clean Si(001)-2x1, rebonded SB-stepped, reaction PH3(g) → PH2* + H* (dissociative adsorption) at two neighbouring rebonded atoms at a step's foot (bare Si and bare Si), A = 4.73 nm² per surface cell by HSE06-D3(BJ)//r²SCAN+rVV10 (remark: not checked against measurements; other bonds change too; the steps were kept buckled, though a level form with spins is lower in some methods) → adsorption energy before reaction (negative if bound) -1.51 eV
O at the coincidence interface of Mo(110) with Ta-terminated WC-type TaN(0001), most stable interstitial site, one solute atom per 1.05 nm², matched at 15:14 surface cells, rotated by 0.4°, TaN strained by 1.4% and -0.7% by DFT-r2SCAN (remark: not checked against measurements; an idealized interface, with no sites tried inside the TaN) → segregation energy from an interstitial site in bulk Mo (negative if bound) -2.62 eV
amorphous In-Ga-Zn oxide (In:Ga:Zn = 4:1:1), In atom (with a share of the trapped electrons; neighbours O at 2.13, 2.20, 2.21 and 2.40 Å; nearest metal Ga at 2.66 Å; 1.93 Å from the defect) at an O vacancy (charge 0; the missing O was bonded to 1 In and 2 Ga; nearest metals Ga at 1.4 Å, In at 1.9 Å, Ga at 2.0 Å, In at 3.5 Å and In at 3.6 Å) by DFT-r2SCAN (remark: not checked against measurements; a learned potential made the glass; with the core hole its sign may differ) → initial-state In 1s binding-energy shift (relative to its element's mean in the defect-free film) 0.12 eV, initial-state In 1s binding-energy shift (relative to the same atom without the defect) -0.06 eV
interstitial Cr inside the layer in free-standing monolayer 2H-WSe2 by dielectric-dependent range-separated hybrid r²SCAN → most stable charge with Fermi level in mid gap 0.00 e, highest stable charge 2 e, lowest stable charge -1 e
O interstitial in amorphous In-Zn-O (In:Zn = 1:2), at a site where it rests at charge 0 as a peroxide ion, with O bonded to Zn at 2.00 Å, Zn at 2.07 Å, In at 2.24 Å, and O bonded to In at 2.19 Å, In at 2.51 Å by DFT-r2SCAN (remark: a learned potential made the glass; not checked against measurements, and a related check on crystals missed; a single hole may be bound too weakly; one site in one model; a lower form of another sort isn't counted; the holes would rather be in the valence band) → effective correlation energy U -1.08 eV
dissociative electron ionisation of an isolated TaI4 molecule giving neutral TaI3, I⁺ and 2 outgoing electrons by r²SCAN-D4//ωB97X-D3(BJ) (remark: not checked against measurements; includes a large, rough spin-orbit shift; a ground state's spin is unsure) → thermochemical threshold energy at 0 K 13.54 eV
an O vacancy in amorphous In-Ga-Zn oxide (In:Ga:Zn = 3:2:1), mean over 4 sites with 2 In + 1 Ga around the O site, Fermi level at the conduction band minimum, against ½O2 by DFT-HSE06 (remark: a learned potential made the glass; not checked against measurements) → formation energy (charge +2) 2.66 eV
diamond-cubic Ge, hydrogen interstitial defect by r²SCAN with HSE06 band edges (remark: an unsure finite-size correction; this method missed its lab check on levels) → zero phonon line (electron capture at charge 0) 0.52 eV, relaxation energy (electron capture at charge 0) 0.99 eV